Computed values

single Ta atom adsorbed at the B step edge (triangular microfacet) of Ru(0001) | r2SCAN+rVV10 (remark: this method missed its lab check on barriers; the slab's magnetism may be an artefact) | step-edge diffusion barrier (hopping along the step's foot): 0.708 eV | step-edge (Ehrlich–Schwoebel) barrier for interlayer hopping, descent saddle minus terrace saddle: 0.218 eV | Schwoebel barrier for exchange at the step edge (descent saddle less terrace saddle): 0.203 eV
single Sn atom adsorbed at the B step edge (triangular microfacet) of Ti(0001) | r2SCAN+rVV10 (remark: this method missed its lab check on barriers; the adatom is metastable, as it's lower once it enters or rearranges the surface) | step-edge diffusion barrier (hopping along the step's foot): 0.184 eV | step-down diffusion barrier via the hopping mechanism, relative to the upper-edge site: 0.897 eV | Eex for descent of the step (from the upper edge): 0.062 eV